DFT results

the reaction Al(CH3)2* + ZrBr4* → Al(CH3)2Br* + ZrBr3* on D0₂₃-structured ZrAl3(110) with Al termination was studied in rev-vdW-DF2, where its d(Zr–Br) at the transition state for the bond being cleaved equals 3.58 angstrom, its forming Al-Br bond distance at the TS equals 2.78 angstrom, its magnitude of the imaginary frequency at the transition state in the rigid-slab approximation equals 47 cm⁻¹, its net Bader charge on the adsorbate in the activated complex equals -1.81 e and its ZPE(TS) − ZPE(reactant state) equals 0.00 eV.